- ordered W₀.₂₅Mo₀.₇₅ [P4/mmm]: EAM (force field) Voigt–Reuss–Hill shear modulus 131.9 GPa, VRH Young's modulus 344.4 GPa, single-crystal elastic constant C11 468.7 GPa, single-crystal elastic constant C12 220.5 GPa, single-crystal elastic constant C13 198.4 GPa, single-crystal elastic constant C33 484.5 GPa
- Ag2 Ni3 Sn2 [Cm]: MACE-MPA-0 (machine-learned potential) (remark: without LO-TO splitting) highest phonon wavenumber at q = 0 (without LO–TO splitting) 215 1/cm
- In3GaP3Sb [Pmm2]: GGA-PBEsol enthalpy of formation -0.16 eV per atom
- LiPdCu [Imma]: SevenNet-0 (machine-learned potential) (remark: without LO-TO splitting) highest phonon wavenumber at q = 0 (without LO–TO splitting) 339 1/cm
- BaFCl [P4/nmm]: GW (G₀W₀@PBE) theoretical Eg 7.92 eV
- HfWGa6 [C2/m]: GGA-PBE atomic volume 16.4 Å^3/atom
- Ag3 Li1 [Cmmm], same cell size and shape as AuAg₃: LDA theoretical Eg 0.00 eV
- LiBiHfTiO6 [F-43m]: GGA-PBEsol enthalpy of formation -2.49 eV per atom
- rhombohedral Al4C3 [R-3m], +4.5% biaxial strain in the (11-20) plane, other dimensions held: mBJ theoretical Eg 1.67 eV [lab value: unstrained Al4C3 (R-3m): band gap 2.0 eV (approximate value)]
- As1 Li2 O6 Ta1 [R3]: PW91 hole effective mass (harmonic mean over directions) 2.304 mₑ
- tetragonal calcium titanium oxide, +1.2% (001) biaxial strain: r²SCAN theoretical Eg 2.66 eV [lab value: unstrained CaTiO3 (perovskite): band gap 3.5 eV (approximate value)]
- C1 N3 Ti4 [C2/m], ε = +1.6% along [100], all other strain components zero: LDA D(E) averaged from about 0.2 eV below to about 0.2 eV above EF 0.353 states/eV per atom, energy relative to the unstrained structure 4.205 meV per atom, uniaxial stress (tension positive) 8.904 GPa
- Pt1 S4 Ta1 [P2/m], same cell size and shape as VPtS₄: GGA-PBE D(E) averaged from about 0.2 eV below to about 0.2 eV above EF 0.572 states/eV per atom
- Al3 Ge1 Ni2 [Fd3̄m]: GGA-PBE maximum local spin moment 0.000 Bohr magnetons
- C2 N3 Ti4 V1 [R3m]: GFN1-xTB (tight binding) atomic volume 9.0 Å^3/atom
- Al1 Ga2 O6 Sc1 [R3], +2.4% [0001] uniaxial strain: GLLB-SC average electron effective mass 0.42 mₑ